DFT results

formula & symmetry & theory & remark & result \\
\hline
cristobalite-type aluminium phosphate & I-4, #82 & DFT-PBE & without LO-TO splitting & ω_max(Γ) 1083 cm-1 \\
rhombohedral Mn5S4Se & R3m, #160 & DFT-PBEsol & - & E_form -0.3 eV atom⁻¹ \\